Computed values

1. HF-induced Si–Si bond scission in the silicon model cluster Si(OH)3–SiH2OH in the aqueous phase, 3 additional explicit water molecules, 1 M etchant, associative mechanism: ωB97M-V/SMD//B3LYP-D4 (remark: this method missed its lab check; the change with temperature is unreliable) Gibbs free energy barrier at 80 °C (largest rise from the reactants or any preceding minimum) 90.4 kJ mol⁻¹, log10 of the reaction rate per bond in 1/s from the Eyring equation at 80 °C with 1 M etchant -0.5
2. the aqueous cleavage of the Si-C bond of Si(OH)3-CH2SiH3 (a cluster model of SiC or SiCO) by HF, no further explicit waters, etchant at 1 mol/L, associative path: ωB97M-V/SMD//B3LYP-D4 (remark: this method missed its lab check; the change with temperature is unreliable) Gibbs free energy barrier at 80 °C (largest rise from the reactants or any preceding minimum) 163.4 kJ mol⁻¹, log10 of the reaction rate per bond in 1/s from the Eyring equation at 80 °C with 1 M etchant -11.3
3. oxidation of the germanium model compound GeH2(GeH3)–GeH3 at its Ge–Ge bond by the ClO⁻ anion in water, oxidation by a one-step mechanism, 1 mol dm⁻³ etchant, 3 explicit water molecules added: ωB97M-V/SMD//B3LYP-D4 (remark: this method missed its lab check; the change with temperature is unreliable; ωB97M-V's barriers for Ge and SiGe are far above those from measured etch rates) Gibbs free energy barrier at 80 °C (largest rise from the reactants or any preceding minimum) 139.3 kJ mol⁻¹, log10 of the reaction rate per bond in 1/s from the Eyring equation at 80 °C with 1 M etchant -7.7
4. Si–N bond rupture upon HF attack on the silicon nitride model compound Si(NHSiH3)2(NH2)-NH2 in aqueous media, 3 additional explicit water molecules, 1 M etchant, associative mechanism: ωB97M-V/SMD//B3LYP-D4 (remark: this method missed its lab check; the change with temperature is unreliable; ωB97M-V's Si-N barriers are far below those from measured etch rates) Gibbs free energy barrier at 80 °C (largest rise from the reactants or any preceding minimum) 22.5 kJ mol⁻¹, log10 of the reaction rate per bond in 1/s from the Eyring equation at 80 °C with 1 M etchant 9.5
5. breaking of the Si-O bond in a cluster model of SiO2, Si(OSiH3)2(OH)-OSiH3, on reaction with H2F3⁻ in the aqueous phase, 3 additional explicit water molecules, 1 M etchant, associative mechanism: ωB97M-V/SMD//B3LYP-D4 (remark: this method missed its lab check; the change with temperature is unreliable) Gibbs free energy barrier at 80 °C (largest rise from the reactants or any preceding minimum) 55.8 kJ mol⁻¹, log10 of the reaction rate per bond in 1/s from the Eyring equation at 80 °C with 1 M etchant 4.6
6. aqueous oxidation of the Si-B bond of SiH2(OH)-BH3⁻ (a cluster model of boron-doped silicon) by HO2⁻, oxidation by a one-step mechanism, 1 mol dm⁻³ etchant, 3 explicit water molecules added: ωB97M-V/SMD//B3LYP-D4 (remark: this method missed its lab check; the change with temperature is unreliable; continuum solvation is poor at so high a charge) Gibbs free energy barrier at 80 °C (largest rise from the reactants or any preceding minimum) 97.1 kJ mol⁻¹, log10 of the reaction rate per bond in 1/s from the Eyring equation at 80 °C with 1 M etchant -1.5
7. Si-H bond cleavage in Si(GeH3)3-H (a cluster model of SiGe) by F⁻ in aqueous solution, 3 additional explicit water molecules, 1 M etchant, associative mechanism: ωB97M-V/SMD//B3LYP-D4 (remark: this method missed its lab check; the change with temperature is unreliable) Gibbs free energy barrier at 80 °C (largest rise from the reactants or any preceding minimum) 139.0 kJ mol⁻¹, log10 of the reaction rate per bond in 1/s from the Eyring equation at 80 °C with 1 M etchant -7.7
8. reaction of the silicon oxynitride model cluster Si(OSiH3)2(OH)-NHSiH3 with HF in water to break the Si–N bond, 3 additional explicit water molecules, 1 M etchant, associative mechanism: ωB97M-V/SMD//B3LYP-D4 (remark: this method missed its lab check; the change with temperature is unreliable; ωB97M-V's Si-N barriers are far below those from measured etch rates) Gibbs free energy barrier at 80 °C (largest rise from the reactants or any preceding minimum) 65.3 kJ mol⁻¹, log10 of the reaction rate per bond in 1/s from the Eyring equation at 80 °C with 1 M etchant 3.2
9. H2PO4⁻-assisted hydrolysis of the Si–N bond in Si(NHSiH3)3-NH2 (a silicon nitride cluster model) in aqueous solution, 3 additional explicit water molecules, 1 M etchant, associative mechanism: ωB97M-V/SMD//B3LYP-D4 (remark: this method missed its lab check; the change with temperature is unreliable; ωB97M-V's Si-N barriers are far below those from measured etch rates) activation free energy at 80 °C (largest rise from the reactants or any earlier minimum, on or off the pathway) 60.8 kJ mol⁻¹, log10 of the reaction rate per bond in 1/s from the Eyring equation at 80 °C with 1 M etchant 3.9, activation free energy at 160 °C (largest rise from the reactants or any earlier minimum, on or off the pathway) 77.1 kJ mol⁻¹, log10 of the reaction rate per bond in 1/s from the Eyring equation at 160 °C with 1 M etchant 3.7
10. acid attack by aqueous H3O⁺ on the silicon nitride model cluster Si(NH2)2(OH)-NHSiH3 with hydrolysis of its Si–N bond, 3 additional explicit water molecules, 1 M etchant, associative mechanism: ωB97M-V/SMD//B3LYP-D4 (remark: this method missed its lab check; the change with temperature is unreliable; probably overstates the barrier, as another protonated group would leave first; ωB97M-V's Si-N barriers are far below those from measured etch rates) Gibbs free energy barrier at 80 °C (largest rise from the reactants or any preceding minimum) 62.3 kJ mol⁻¹, log10 of the reaction rate per bond in 1/s from the Eyring equation at 80 °C with 1 M etchant 3.7, Gibbs free energy barrier at 160 °C (largest rise from the reactants or any preceding minimum) 64.9 kJ mol⁻¹, log10 of the reaction rate per bond in 1/s from the Eyring equation at 160 °C with 1 M etchant 5.1
11. Ge-H bond cleavage in GeH(SiH3)F-H (SiGe cluster model) by aqueous HF, 3 additional explicit water molecules, 1 M etchant, associative mechanism: ωB97M-V/SMD//B3LYP-D4 (remark: this method missed its lab check; the change with temperature is unreliable; ωB97M-V's barriers for Ge and SiGe are far above those from measured etch rates) Gibbs free energy barrier at 80 °C (largest rise from the reactants or any preceding minimum) 134.8 kJ mol⁻¹, log10 of the reaction rate per bond in 1/s from the Eyring equation at 80 °C with 1 M etchant -7.1
12. Si–N bond rupture upon H3PO4 attack on the silicon nitride model compound Si(OH)3-NHSi(OH)3 in aqueous media, 3 additional explicit water molecules, 1 M etchant, associative mechanism: ωB97M-V/SMD//B3LYP-D4 (remark: this method missed its lab check; the change with temperature is unreliable; ωB97M-V's Si-N barriers are far below those from measured etch rates) Gibbs free energy barrier at 80 °C (largest rise from the reactants or any preceding minimum) 48.4 kJ mol⁻¹, log10 of the reaction rate per bond in 1/s from the Eyring equation at 80 °C with 1 M etchant 5.7, Gibbs free energy barrier at 160 °C (largest rise from the reactants or any preceding minimum) 69.2 kJ mol⁻¹, log10 of the reaction rate per bond in 1/s from the Eyring equation at 160 °C with 1 M etchant 4.6
13. Zr–N hydrolysis step in wet etching of surface-oxidized zirconium nitride by pure water (Zr(OH)3-NHZr(OH)3 cluster), hydrolysis in pure water, 3 additional explicit water molecules: ωB97M-V/SMD//B3LYP-D4 (remark: this method missed its lab check; the change with temperature is unreliable; rough, as its top isn't a saddle; the metal has fewer neighbors than in many solids, so may react far more easily than its film; the metal may hold too few waters; ωB97M-V's barriers on metals are below measured ones; forms with a further bridge, which can be much lower, were left out) Gibbs free energy barrier at 80 °C (largest rise from the reactants or any preceding minimum) 43.0 kJ mol⁻¹, log10 of the per-bond transition state theory rate in s⁻¹ at 80 °C in pure H2O 6.5, Gibbs free energy barrier at 160 °C (largest rise from the reactants or any preceding minimum) 41.7 kJ mol⁻¹, log10 of the per-bond transition state theory rate in s⁻¹ at 160 °C in pure H2O 7.9
14. Si-Si bond oxidation by Cl2 in water (silicon cluster model SiH(SiH3)2-SiH3), oxidation by a one-step mechanism, 1 mol dm⁻³ etchant, 3 explicit water molecules added: ωB97M-V/SMD//B3LYP-D4 (remark: this method missed its lab check; the change with temperature is unreliable) Gibbs free energy barrier at 80 °C (largest rise from the reactants or any preceding minimum) 108.4 kJ mol⁻¹, log10 of the reaction rate per bond in 1/s from the Eyring equation at 80 °C with 1 M etchant -3.2
15. aqueous Ge-Si oxidation by CH3CO3H (SiGe cluster model: Ge(SiH3)(OH)2-SiH3), 3 additional explicit water molecules, 1 M etchant, stepwise oxidation: ωB97M-V/SMD//B3LYP-D4 (remark: this method missed its lab check; the change with temperature is unreliable; ωB97M-V's barriers for Ge and SiGe are far above those from measured etch rates) Gibbs free energy barrier at 80 °C (largest rise from the reactants or any preceding minimum) 86.0 kJ mol⁻¹, log10 of the reaction rate per bond in 1/s from the Eyring equation at 80 °C with 1 M etchant 0.1
16. aqueous-phase scission of the gallium–phosphorus bond in Ga(OH)2(H2O)-PH2 (a molecular model for GaP) by HF, 3 additional explicit H₂O, etchant at 1 mol L⁻¹, path starting with binding of the new group at the metal center: ωB97M-V/SMD//B3LYP-D4 (remark: this method missed its lab check; the change with temperature is unreliable; the metal has fewer neighbors than in many solids, so may react far more easily than its film; the metal may hold too few waters; ωB97M-V's barriers on metals are below measured ones) Gibbs free energy barrier at 80 °C (largest rise from the reactants or any preceding minimum) 77.2 kJ mol⁻¹, log10 of the reaction rate per bond in 1/s from the Eyring equation at 80 °C with 1 M etchant 1.4